DFT results

DFT (LDA) gives the (010) surface of BiSb3Se2Te4 (space group Cm) (8.4 Å film) a calculated band gap of 0.9 eV. DFT-PBE predicts that a free-standing 2D crystal of GeBiSbSe4 (remark: doubtful) has an ionization potential of 5.6 eV. DFT-r2SCAN predicts that Hf3Zr3Si2O16 (space group F222) has a calculated band gap of 4.3 eV. DFT-PBEsol gives the (11-20) surface of Ge3C (space group P63mc) (9.1 Å film) (remark: doubtful: it includes the strain energy of another functional's geometry) a surface energy of 0.7 J/m2. DFT-PBEsol predicts that a C dopant on an As site (site 2 of 4) in Ga3Al2As4Sb (space group Cm) (1 in every 12 substituted) has a lattice constant a of 6.924 Å, a lattice constant b of 4.007 Å, a lattice constant c of 16.73 Å, a mean distance from the doped site to its 4 nearest neighbours of 2.031 Å and a change in volume per atom of -4.630 %. DFT-PBE gives Ir substituting for Pt in FePtNi6 (space group P4/mmm) (1 in 4) a density of states within about 0.4 eV of the Fermi level of 1.213 states/eV per atom, a spin polarisation near the Fermi level of -49.66 %, a net spin moment of the cell of 28.58 μB and a largest spin moment on one atom of 2.892 μB. DFT-PBEsol predicts that LuHf2Zr(11-20) surface (space group P-6m2) (thickness t = 9.7 Å) has a mean distance to the nearest neighbour of 3.035 Å, a distance between the film's outermost nuclei of 8.448 Å and a shortest distance between two atoms of 2.937 Å. HSEsol gives Co substituting for Ru in marcasite-type RuP2 (space group Pnnm) (1 in 8) a calculated widest gap near the Fermi level of 0.973 eV, a calculated gap between filled and empty levels of 0.973 eV, a net spin moment of the cell of 1 μB and a largest spin moment on one atom of 1.011 μB. In the lab, undoped RuP2 (Pnnm) shows an optical gap of 1.0 eV (ceramic, 298 K, approximate, sintered, diffuse reflectance). DFT-PBEsol gives a sheet of SnGeS4 an ionization potential of 6.5 eV. DFT (LDA) predicts that the (0001) surface of delta-Ni2Al3 (space group P-3m1) (14.8 Å film) has a work function of 4.3 eV. PET-OMat-S (machine-learned potential) gives ferroelectric LiNbO3 (space group R3c) a shear modulus (Hill average) of 53.75 GPa, a Young's modulus (Hill average) of 137.7 GPa, an elastic constant C11 of 181.7 GPa, an elastic constant C12 of 58.33 GPa, an elastic constant C13 of 64.76 GPa and an elastic constant C33 of 206.9 GPa. When it is measured, the shear modulus is 66.2 GPa (trigonal, single crystal, 293 K, Hill average of single-crystal constants, adiabatic, resonance), the Young's modulus is 170 GPa, the C11 is 203 GPa (single crystal, constant field), the C12 is 53 GPa (single crystal), the C13 is 74.9 GPa (single crystal, congruent composition) and the C33 is 245 GPa (single crystal). DFT (LDA) predicts that Sn2SiGeO8 (space group Imm2) (remark: doubtful: it includes the strain energy of another functional's geometry) has an energy of mixing from SnGeO4 and SnSiO4 in the I41md structure of 2.356 meV/atom. DFT-PBEsol predicts that ordered Mg0.5Zn0.5(100) surface (space group Pmmn) (thickness t = 9.3 Å) has a work function of 2.8 eV. DFT-PBE predicts that Cd6Hg2MgZnTe10 (space group Pm) has a volume of 35 Å³/atom. DFT-PBE gives MgScAg2 (space group P4/mmm) an energy of mixing from ScAg and MgAg in the Pm-3m structure of 46.19 meV/atom. DFT-PBEsol predicts that ordered NiS0.5Se0.5(11-20) surface (space group P-6m2) (thickness t = 7.0 Å) has a mean distance to the nearest neighbour of 2.225 Å, a distance between the film's outermost nuclei of 6.979 Å and a shortest distance between two atoms of 2.180 Å. DFT-PBE predicts that a neutral N monovacancy (next to 2 Ge and 1 Si) in ordered Ge1.5Si1.5N4 (space group P-6) (28 atoms per supercell) (remark: doubtful) has a net spin moment of the cell of 0.333 μB and a largest spin moment on one atom of 0.050 μB. SevenNet-l3i5 (machine-learned potential) predicts that a neutral N monovacancy (site 3 of 3) in Nb4CN3 (space group Cm) (24-atom supercell, referenced to the pure elements) has a formation energy of 3.2 eV. DFT-PBE predicts that the (11-20) surface of Mg2PBr (space group R3m) (12.7 Å film) has a mean distance to the nearest neighbour of 2.482 Å, a distance between the film's outermost nuclei of 11.35 Å and a shortest distance between two atoms of 2.372 Å. PET-OMat-S (machine-learned potential) predicts that a Be dopant on a B site in Li3BS3 (space group Pnma) (1 in every 4 substituted) has a substitution energy of 0.1 eV. DFT-PBE gives a N dopant on an O site (next to 1 Zr) in Pb2ZrTiO6 (space group Pm) (1 in every 18 substituted) a calculated widest gap near the Fermi level of 1.743 eV and a calculated gap between filled and empty levels of 0.315 eV. DFT-PBE predicts that a neutral Si vacancy (next to 1 Ge and 3 Si) in GeSi3 (space group P3m1) (under -1.5% of biaxial strain in the (0001) plane, 36-atom cell, Si-rich) has a formation energy of 3.0 eV. DFT-PBEsol predicts that HfTiGe2Si2(100) surface (space group C2) (thickness t = 6.5 Å) has a work function of 4.2 eV. DFT-PBE predicts that ordered Sc0.75In0.25N (space group C2/m) (remark: doubtful: it includes the strain energy of another functional's geometry) has a formation energy of -1.4 eV/atom.